Computed values

Formula  Symmetry  Case  Method  Remark  Lowest principal component of the activation elastic dipole tensor, transition state minus the orientation average of the ground state (positive if the crystal expands) [eV]  ΔP2 (ΔP1 ≤ ΔP2 ≤ ΔP3), principal values of the saddle-point elastic dipole minus the orientation-averaged ground-state dipole, positive = expansive [eV]  max. principal value of the migration dipole tensor, transition state minus orientational average of the ground state (> 0 for expansion) [eV]
zinc blende ZnS  F4̄3m  magnesium interstitial migration, path: the lowest for long-range travel, charge +2  HSE06  a rival form or path lies close; not checked against measurements  -2.2  2.9  2.9
C-type yttrium sesquioxide  -  palladium interstitial migration, path: the lowest for long-range travel, charge +2  r²SCAN  a change of spin could lower the barrier; the supercell may bias an open shell's anisotropy; not checked against measurements  -4.3  6.1  8.8
rutile GeO2  P42/mnm  Pd migration by the interstitial mechanism, path: the lowest for long-range travel along one line, charge 0  PBEsol  a rival form or path lies close; not checked against measurements  -4.8  1.2  4.9
hcp cobalt metal  P6₃/mmc  vacancy-mediated platinum diffusion on the cobalt sublattice, path: the lowest for long-range travel  RPBE  a rival form or path lies close; this method missed its lab check  -5.0  0.1  8.5
zinc blende gallium monophosphide  F4̄3m  chlorine interstitial migration, path: the lowest for long-range travel, charge -1  r²SCAN  a rival form or path lies close; not checked against measurements  -5.9  -3.2  11.2
Au (gold)  Fm3̄m  vacancy-mediated molybdenum diffusion on the gold sublattice, path: the lowest for long-range travel  PBEsol  this method missed its lab check  1.9  1.9  8.6
zinc-blende AlAs  F-43m  Zn migration by the vacancy mechanism, path: the lowest for long-range travel, on Al's site, paired with a vacancy of Al, charge -4  r²SCAN  the pair may not be bound; a rival form or path lies close; not checked against measurements  -3.9  -1.7  4.1
ZrSiO₄ (zirconium(IV) silicate)  I4₁/amd  potassium interstitial migration, path: the lowest for long-range travel along one line, charge +1  r²SCAN  not checked against measurements  -2.1  1.1  3.7